DFT results

crystal	system	theory	remark	IR intensity gain per cell, expressed as a single line of equal peak height [km/mol]
(101) surface of α-cristobalite SiO2 with 4.9 Q³ silanols/nm²	gain peak (mostly the antisymmetric C-H stretch of CH3 bonded to Al) in the infrared difference spectrum (after less before, reacting groups only, field normal to the surface, 20 cm-1 line width) of the step Hf-O-H* + AlMe3 → Hf-O-AlMe2* + CH4 (earlier: HfCl4 binds at O-H and loses Cl as HCl, then H2O replaces the grafted group's Cl with OH, releasing HCl (three times)), computational cell 1.6 nm² in area	r2SCAN+rVV10	not checked against measurements; the product may have lower forms	20
clean p(2×2)-reconstructed Si(100) surface with asymmetric dimers	gain peak (mostly the antisymmetric deformation of CH3 bonded to Si) in the infrared difference spectrum (after less before, reacting groups only, field normal to the surface, 20 cm-1 line width) of the step SiMe3Cl → SiMe3* + Cl*, computational cell 1.2 nm² in area	r2SCAN+rVV10	not checked against measurements; the product may have lower forms	2.9
H–Ge(100)(2×1) with one Ge–H bond per dimer atom	gain peak (mostly the N-C stretch of CH3 bonded to N) in the infrared difference spectrum (after less before, reacting groups only, field normal to the surface, 20 cm-1 line width) of the step Ge-H* + Hf(NEtMe)4 → Ge-NEtMe* + HfH(NEtMe)3, computational cell 1.3 nm² in area	r2SCAN+rVV10	not checked against measurements; the product may have lower forms	10
bare rhodium (111) substrate	gain peak (mostly the umbrella of CH3 bonded to N) in the infrared difference spectrum (after less before, reacting groups only, field normal to the surface, 20 cm-1 line width) of the step SiMe3(NMe2) → SiMe3* + NMe2*, computational cell 1.0 nm² in area	r2SCAN+rVV10	not checked against measurements; the product may have lower forms	3.3
bare Mo(110)	gain peak (mostly the rock of CH3 bonded to C; the higher in wavenumber of 2 such) in the infrared difference spectrum (after less before, reacting groups only, field normal to the surface, 20 cm-1 line width) of the step AlMe2(OiPr) → AlMe(OiPr)* + Me*, 1.1 nm² cell	r2SCAN+rVV10	not checked against measurements; the product may have lower forms	14
clean TiN(100) slab	gain peak (mostly the antisymmetric deformation of CH3 bonded to Si; the lower in wavenumber of 2 such) in the infrared difference spectrum (after less before, reacting groups only, field normal to the surface, 20 cm-1 line width) of the step SiMe3Cl → SiMe3* + Cl*, computational cell 1.2 nm² in area	r2SCAN+rVV10	not checked against measurements; the product may have lower forms	2.6
(OH + H)/GaAs(110) at full coverage (one OH atop each surface Ga, one H atop each surface As)	gain peak (mostly the umbrella of CH3 bonded to Si) in the infrared difference spectrum (after less before, reacting groups only, field normal to the surface, 20 cm-1 line width) of the step O-H* + SiMe3(NMe2) → O-SiMe3* + HNMe2, computational cell 1.4 nm² in area	r2SCAN+rVV10	not checked against measurements; the product may have lower forms	12
bare ruthenium (0001) substrate	gain peak (mostly the rock of CH3 bonded to N; the highest in wavenumber of 3 such) in the infrared difference spectrum (after less before, reacting groups only, field normal to the surface, 20 cm-1 line width) of the step Hf(NMe2)4 → Hf(NMe2)3* + NMe2*, computational cell 1.0 nm² in area	r2SCAN+rVV10	not checked against measurements; the product may have lower forms	10